Task: estimate the DFT (PBEsol) result for W substituted for Cu at the (211) twin boundary of θ-phase CuAl₂ (one impurity atom per 0.74 nm²) (remark: not checked against measurements).
Answer: E_seg at the most stable segregation site, relative to a substitutional site in bulk CuAl₂ (negative if bound) -0.61 eV